Computed values

| formula | symmetry | functional | formation energy [eV per atom] |
|---|---|---|---|
| In₃SeBr₃ | P2₁, no. 4 | r2SCAN+rVV10 | -0.69 |
| YbHfO3 | Pnma | r2SCAN meta-GGA | -3.61 |
| ordered Hg₀.₅Cd₀.₅S | R-3m, no. 166 | r2SCAN+rVV10 | -0.41 |
| Pb₆B₁₀O₂₁ | P-1, no. 2 | r2SCAN meta-GGA | -2.21 |
| Zr₂S₃Cl | P3m1, no. 156 | rev-vdW-DF2 | -1.67 |
| Ti₂GeC MAX phase | - | r2SCAN meta-GGA | -0.89 |
| SrAlSi₃ | I4mm, no. 107 | DFT (PBEsol) | -0.21 |
| ordered Ta₀.₅Nb₀.₅O₂Br | P2₁/m, no. 11 | r2SCAN+rVV10 | -2.45 |
| PbGa₂GeS₆ | P1, no. 1 | r2SCAN+rVV10 | -0.67 |
| Sc2Mo3Si3 | I4/m | r2SCAN+rVV10 | -0.57 |
| LaCo4Si3P9 | R3 | r2SCAN meta-GGA | -0.60 |
| Y₃H₄Cl₂ | P-3m1, no. 164 | r2SCAN+rVV10 | -1.41 |
| ZrCd₃ | Pm-3m, no. 221 | r2SCAN meta-GGA | -0.14 |
| K₃Pb₃Sn₂SiH₃ | P31m, no. 157 | r2SCAN+rVV10 | -0.16 |
| Ca₂ScNbO₆ | R3, no. 146 | r2SCAN meta-GGA | -3.40 |
| HgAlO2 | P63/mmc | r2SCAN meta-GGA | -2.02 |
| Ga₂SnI₄ | C2/m, no. 12 | r2SCAN+rVV10 | -0.39 |
| Nb₄Te₂O₁₃(TeO₃) | P2₁, no. 4 | r2SCAN+D4 | -2.16 |
| LiPbO(OH) | P4/nmm | rev-vdW-DF2 | -1.45 |
| BaCdPb | P6₃/mmc, no. 194 | r2SCAN+rVV10 | -0.59 |
| Bi₂InPSe₃ | P3m1, no. 156 | r2SCAN+rVV10 | -0.34 |
| CsNi₂In₉ | P6/mmm, no. 191 | r2SCAN meta-GGA | -0.20 |
| BAsO₃ | R3c, no. 161 | r2SCAN meta-GGA | -1.84 |
| La₄PtZn | Pmn2₁, no. 31 | r2SCAN meta-GGA | -0.55 |